We ran r²SCAN+rVV10 on a free-standing (100) slab of polar orthorhombic (Pca21) Hf$_{0.5}$Zr$_{0.5}$O$_2$ with 6 cation layers (polar axis c, Hf and Zr in alternate planes, with 1 H2O taken up on each face per 26 Å² cell) (remark: the same calculation in HSE06 missed its lab check; sensitive to the arrangement of H; the k-mesh can miss a band edge) and found that its ionisation energy I from bulk E$_v$ at the surface with positive bound charge is 7.08 eV and its bulk-based ionization potential (IP) of the negative polar face is 7.29 eV.